DFT results

According to harmonic transition-state theory on r²SCAN+rVV10//rev-vdW-DF2, the reaction Rh(acac)(cod)* + H* → Rh(cod)* + Hacac* on Rh(111) precovered with 10.2 H per nm² (1.57 nm² cell, Hacac: acetylacetone (enol), acac: acetylacetonate, cod: 1,5-cyclooctadiene) (remark: the same calculation in rev-vdW-DF2 missed its lab check on clean surfaces' barriers; the barrier may be too low, as DFT didn't follow the whole path; DFT didn't follow the whole path; the slab's lower magnetic state isn't used; may be too fast, as any rise to the separated fragments isn't counted) has a log10 of the forward rate coefficient in s⁻¹ per surface site at 200 °C, for unit coverages of the reactants of -0.8, a log10 of the forward rate coefficient in s⁻¹ per surface site at 300 °C, for unit coverages of the reactants of 1.9 and a log10 of the forward rate coefficient in s⁻¹ per surface site at 400 °C, for unit coverages of the reactants of 3.8.

According to harmonic transition-state theory on RPBE//rev-vdW-DF2, the reaction MoH2(EtCp)2* + O* → MoH2(cyclo[C(CH2CH2)CHCHCHCH])(EtCp)* + OH* on Mo(110) has a log10 of the forward rate coefficient in s⁻¹ per surface site at 200 °C, for unit coverages of the reactants of -13.0, a log10 of the forward rate coefficient in s⁻¹ per surface site at 300 °C, for unit coverages of the reactants of -8.6, a log10 of the forward rate coefficient in s⁻¹ per surface site at 400 °C, for unit coverages of the reactants of -5.4 and a log₁₀(k_−1/s⁻¹), reverse step, per site with θ = 1 for each reacting adsorbate, T = 300 °C of 0.3.

According to harmonic transition-state theory on RPBE//rev-vdW-DF2, CHCCHC(ads) → 2 CHC(ads) on Ru(10-15) has a log10 of the forward rate coefficient in s⁻¹ at 200 °C of 2.5, a log10 of the forward rate coefficient in s⁻¹ at 300 °C of 4.5, a log10 of the forward rate coefficient in s⁻¹ at 400 °C of 5.9 and a log₁₀(k_−1/s⁻¹), reverse step, per site with θ = 1 for each reacting adsorbate, T = 300 °C of -5.4.

According to harmonic transition-state theory on rev-vdW-DF2, bond cleavage in Mo(PF3)5* yielding Mo(PF3)4* and PF3* on a hexagonal MoSi2(10-11) surface terminated by Si atoms (remark: this method missed its lab check on barriers) has a log10 of the forward rate coefficient in s⁻¹ at 200 °C of 5.7, a log10 of the forward rate coefficient in s⁻¹ at 300 °C of 7.1, a log10 of the forward rate coefficient in s⁻¹ at 400 °C of 8.1 and a log₁₀(k_−1/s⁻¹), reverse step, per site with θ = 1 for each reacting adsorbate, T = 300 °C of 1.8.

At the harmonic transition-state theory on rev-vdW-DF2 level, NH* dissociation into H* and N* on Ir(111) with 7.8 preadsorbed NH per nm² (in-plane cell area 1.03 nm²) (remark: this method missed its lab check on clean surfaces' barriers) shows a log10 of the forward rate coefficient in s⁻¹ at 200 °C of 4.5, a log10 of the forward rate coefficient in s⁻¹ at 300 °C of 6.1, a log10 of the forward rate coefficient in s⁻¹ at 400 °C of 7.2 and a log₁₀(k_−1/s⁻¹), reverse step, per site with θ = 1 for each reacting adsorbate, T = 300 °C of 3.8.

At the harmonic transition-state theory on r²SCAN+rVV10//rev-vdW-DF2 level, the reaction Al(hfac)I2* → AlI2* + hfac* on Al-terminated θ-CuAl2(001) (hfac: hexafluoroacetylacetonate) (remark: the same calculation in rev-vdW-DF2 missed its lab check on barriers; an adsorbate has partly split) shows a log10 of the forward rate coefficient in s⁻¹ at 200 °C of 4.2, a log10 of the forward rate coefficient in s⁻¹ at 300 °C of 5.7 and a log10 of the forward rate coefficient in s⁻¹ at 400 °C of 6.8.

At the harmonic transition-state theory on optB88-vdW//rev-vdW-DF2 level, the reaction Ni(CH3)Cl* + H* → NiCl* + CH4* on the Al/Ni-terminated NiAl(110) surface (remark: the same calculation in rev-vdW-DF2 missed its lab check on barriers; the saddle is only one stage's, and another may be higher; DFT didn't follow the whole path) shows a log10 of the forward rate coefficient in s⁻¹ per surface site at 200 °C, for unit coverages of the reactants of 8.3, a log10 of the forward rate coefficient in s⁻¹ per surface site at 300 °C, for unit coverages of the reactants of 9.1, a log10 of the forward rate coefficient in s⁻¹ per surface site at 400 °C, for unit coverages of the reactants of 9.7 and a log₁₀(k_−1/s⁻¹), reverse step, per site with θ = 1 for each reacting adsorbate, T = 300 °C of 5.0.

According to harmonic transition-state theory on RPBE//rev-vdW-DF2, the reaction TiF3* → TiF2* + F* on Si-terminated C54-TiSi2(111) (remark: the saddle has no imaginary mode on a rigid slab) has a log10 of the forward rate coefficient in s⁻¹ at 200 °C of 5.8, a log10 of the forward rate coefficient in s⁻¹ at 300 °C of 7.0, a log10 of the forward rate coefficient in s⁻¹ at 400 °C of 7.8 and a log₁₀(k_−1/s⁻¹), reverse step, per site with θ = 1 for each reacting adsorbate, T = 300 °C of 9.4.

At the harmonic transition-state theory on optB88-vdW//rev-vdW-DF2 level, cyclo[CH(SiI3)CHCHCHCH]* + * → cyclo[CH(SiI2)CHCHCHCH]* + I* on NiSi(111) (Ni/Si-terminated) (remark: the same calculation in rev-vdW-DF2 missed its lab check on barriers) shows a log10 of the forward rate coefficient in s⁻¹ at 200 °C of 8.7, a log10 of the forward rate coefficient in s⁻¹ at 300 °C of 9.4, a log10 of the forward rate coefficient in s⁻¹ at 400 °C of 9.8, a log₁₀(k_−1/s⁻¹), reverse step, per site with θ = 1 for each reacting adsorbate, T = 300 °C of -3.4 and a log10 of the reactive sticking coefficient at 300 °C of 0.0.

According to harmonic transition-state theory on r²SCAN+rVV10//rev-vdW-DF2, the reaction Mo((CH3)3CNH2)N* → MoN* + (CH3)3CNH2* on Mo/N-terminated β-Mo2N(001) (remark: the same calculation in rev-vdW-DF2 missed its lab check on barriers; the saddle has no imaginary mode on a rigid slab; an earlier saddle may be higher; the saddle is mainly another motion than the bond's breaking) has a log10 of the forward rate coefficient in s⁻¹ at 200 °C of 7.7, a log10 of the forward rate coefficient in s⁻¹ at 300 °C of 8.4, a log10 of the forward rate coefficient in s⁻¹ at 400 °C of 8.9 and a log₁₀(k_−1/s⁻¹), reverse step, per site with θ = 1 for each reacting adsorbate, T = 300 °C of 11.2.